Simulation summary

TiPtCo2Si2 in P-4m2 / DFT-PBEsol / heat of formation: -0.3 eV atom⁻¹
RbCs2SbF6 in I4/m / DFT-r2SCAN (remark: doubtful: it includes the strain energy of another functional's geometry) / heat of formation: -2.8 eV atom⁻¹
Pd3Ni2Pt4 in Immm / MACE-MPA-0 (machine-learned potential) / heat of formation: 0.0 eV atom⁻¹
In4SbAs3Si4S4 in R3m / DFT-PBEsol / heat of formation: 0.0 eV atom⁻¹